First-principles data

## low-density amorphous InGaZnO₄ (4.75 g/cm³), Ga atom (bonded to 5 O; to 4 O without the defect; 3.49 Å from the defect) at interstitial H (charge -1; as a hydroxyl; nearest metals Zn at 2.6 Å, Zn at 2.7 Å, In at 3.0 Å, Ga at 3.5 Å and In at 3.8 Å)
r²SCAN results
remark: such values missed their lab check; a learned potential made the glass; the structure isn't a minimum in HSE06; metals trap two of the electrons, and in HSE06 such forms are almost never as stable as charge +1; includes a lasting rearrangement of the glass
⁷¹Ga quadrupolar coupling constant C_Q: -19.6 MHz
EFG tensor asymmetry: 0.38

## β-Si₃N₄, Tc atom occupying a Si lattice site, N↑ − N↓ equivalent to 1 μB at q = -2 and 0 μB at q = -3, higher-lying local minimum at q = -2
DD-r2SCAN results
remark: one charge is never the lowest (negative U); such values missed their lab check
lattice relaxation energy in charge state -2, starting from the relaxed structure of charge state -3: 0.78 eV
HR factor, q = -2, starting at the q = -3 geometry: 16
effective phonon frequency ħΩ for charge state -2 in the -2/-3 configuration coordinate diagram: 40 meV
lattice relaxation energy in charge state -3, starting from the relaxed structure of charge state -2: 0.78 eV
HR factor, q = -3, starting at the q = -2 geometry: 15
effective phonon frequency ħΩ for charge state -3 in the -2/-3 configuration coordinate diagram: 41 meV

## dissociative electron capture by gaseous In(SiCl₃)Cl₂ to give In(SiCl₃)Cl + Cl⁻
CCSD(T)//ωB97X-D3(BJ) results
remark: not checked against measurements
thermochemical onset at 0 K: 0.28 eV

## alpha-quartz SiO2 [P3221], vacancy of O next to interstitial H, net spin 1 μB at charge 0 and 0 μB at charge -1, in a metastable form at charge 0
HSE results
remark: one charge is never the lowest (negative U); one vibration describes it poorly; such barriers missed their lab check, and real ones can be far lower
classical activation energy for electron capture at charge 0, from the CC diagram: 0.00 eV
nonradiative electron capture barrier in the Marcus approximation, charge state 0 before capture: 0.01 eV